Computed values

[optB88-vdW] Y4GePTe2 (space group Cmmm): density of states within about 0.4 eV of the Fermi level = 0.281 states/eV per atom